A Zn atom (bonded to 4 O at 1.90 to 2.03 Å) (the higher in coupling of 2 such) in amorphous phase of In-Ga-Zn-O with 1:1:4 cation stoichiometry (defect-free, melt-quenched sample 3) was studied in r2SCAN with semicore states (remark: such values missed their lab check; a learned potential made the glass), where its C_Q(⁶⁷Zn) equals 19.4 MHz.
Within optB88-vdW//rev-vdW-DF2, cyclo[CH2CH2CH2CH2CH2]/IrSi(011), Si-terminated (axes b < a < c) (remark: the same calculation in rev-vdW-DF2 missed its lab check on binding energies) is found to have a harmonic ΔG_ads at 200 °C, 10 Pa of 0.58 eV, a harmonic ΔG_ads at 300 °C, 10 Pa of 0.81 eV and a harmonic ΔG_ads at 400 °C, 10 Pa of 1.05 eV.
An O atom (bonded to 1 Ga and 2 Zn; 2.74 Å from the defect) at an O vacancy holding two H (charge +2; as one H on metal and a hydroxyl; the missing O was bonded to 2 Ga and 1 Zn; nearest metals Ga at 1.8 Å, Ga at 1.9 Å, Zn at 2.5 Å, Zn at 3.9 Å and Ga at 3.9 Å) in InGaZnO4 in the amorphous phase was studied in LAK on r2SCAN geometries (remark: such values missed their lab check; a learned potential made the glass), where its ¹⁷O C_Q equals 5.58 MHz.
The reaction [C5H7O2]* + MoO2Cl2 → Cl* + [C5H7O2]MoO2Cl at a full inhibitor layer of acetylacetone (enol) (bound by Hacac + NH2* → C5H7O2* + NH3; 3.4 per nm²), less one molecule per cell, on amorphous Si3N4 with 4.3×10¹⁴ cm⁻² NH2 and 4.3×10¹⁴ cm⁻² NH (1.16 nm² periodic slab, gas held at 10 Pa) was studied in transition-state theory on optB88-vdW//r2SCAN+rVV10 (remark: not checked against measurements; its edge-sharing tetrahedra may be unusually reactive; one patch of a glass that a learned potential made; the slab has a lower form; with estimated vibrations), where its log10(net TOF / s⁻¹) at 250 °C, without competing reactions equals -16.2, its log10(net TOF / s⁻¹) at 400 °C, without competing reactions equals -12.9 and its log10(net TOF / s⁻¹) at 550 °C, without competing reactions equals -10.8.
Within TASK, an N vacancy near the interface of Si3N4 on the polar faces of GaN (interface 2 between GaN (N face, (000-1)) and amorphous Si3N4, 1.4 Å into the Si3N4, 3 Si nearest neighbours) (remark: one site in one model; not converged with the cell's size; the same calculation in HSE06 missed its lab check) is found to have a U_eff = E(q+1) + E(q−1) − 2E(q) at q = 0 of -1.20 eV.
Within HSE06 on r2SCAN+rVV10 geometries, HfO2 in the tetragonal P42/nmc structure with Ba replacing 9.38% of the cations, charge-balanced by vacancies on 4.69% of the O sites (zero external stress, random alloy modelled by one Hf29Ba3O61 SQS) (remark: not checked against measurements; the tetragonal cell is distorted, and is tetragonal only on average) is found to have a calculated energy gap (counting any defect levels) of 5.81 eV.
Within r2SCAN+rVV10, the band of the bend of OH bonded to Si (mixed with the Si-O stretch of OH bonded to Si; motion of the slab's own bonds; the higher in wavenumber of 2 such; one mode per cell) at the reacting site after the step O-HfCl3* + H2O → O-HfCl2(OH)* + HCl (earlier: HfCl4 binds at O-H and loses Cl as HCl) on α-cristobalite SiO2(101) with 4.9 single silanols per nm² (1.6 nm² cell) (remark: such values missed their lab check in r2SCAN+rVV10; the product may have lower forms) is found to have a band position (harmonic approximation) of 999 cm⁻¹.
the gas-phase dissociation CHF2OCH3⁺ → CHF2OCH2 + H⁺ (parent molecule: difluoromethyl methyl ether) was studied in ωB97M-V//ωB97X-D3(BJ) (remark: not checked against measurements), where its ΔE of dissociation at 0 K equals 6.73 eV.